Simulation summary

GaAlCs₂C₄O₁₂ (P-1) (ε_[100] = -2%, uniaxial) was studied in r2SCAN, where its maximum distance from Cs to its first-shell neighbors equals 3.077 Å and its mean ε_trans equals 0.575 %.